First-principles data

Be₃Hg₂Si₅As₁₀ (space group #82) by r2SCAN+rVV10 => volume per atom 21 Å³/atom
MgNi₂Au₁₃CdIn (space group #143) by r²SCAN => volume per atom 17 Å³/atom
CuPt-ordered InGaP₂ by r2SCAN+rVV10 => volume per atom 23 Å³/atom
CaCu₃Al₂ (space group #191) by r²SCAN => volume per atom 16 Å³/atom
Sr2LaV2O7 (space group P21/m) by r²SCAN => volume per atom 13 Å³/atom
Ba₃Ga₄O₉ (space group #2) by HSE => volume per atom 17 Å³/atom
Ba2BiAlO6 (space group P21/m) by r²SCAN => volume per atom 18 Å³/atom
Na₃PtAu₂Sn₃ (space group #189) by r²SCAN => volume per atom 22 Å³/atom